Simulation summary

PET-OMat-S (machine-learned potential) gives Li4MnCo3O8 in R-3m (-1% biaxial strain in the (0001) plane) a volume per atom of 8.3 Å^3/atom.